DFT results

At the PBEsol level, AgReO4 (I-4) shows a density of 3.330 g/cm³, a mean distance to the nearest neighbour of 1.829 Å, a lattice constant a of 6.233 Å, a lattice constant c of 9.192 Å and a mean distance from the Ag site to its 4 nearest neighbours of 2.225 Å. As measured, AgReO4 (I41/a) has a density of 6.933 g/cm³.
According to PET-OMAD-S (machine-learned potential), Al2 Nb1 Ti1 (Fm-3m) has a volume of 16.1 Å³ per atom.